Computed values

ScAuZnAl [#216] by TM => formation energy per atom -0.5 eV per atom
SrMoIr [#129] by HSE12s => elastic stiffness constant C33 64.88 GPa, elastic stiffness constant C44 29.54 GPa, Hill-averaged Poisson ratio 0.317, longitudinal sound speed in the polycrystalline material 3.704 km s⁻¹, S-wave velocity of the polycrystalline material 1.916 km s⁻¹, Debye temperature from elastic constants 221.4 K
CuCdGaS3 [Cm], -1.5% biaxial strain in the (001) plane by PET-OMAD-S (machine-learned potential) => strain energy 2.547 meV/atom, average in-plane stress (tensile positive) -1.363 GPa
VSbO₅ [#15] by rSCAN => calculated energy band gap 2.4 eV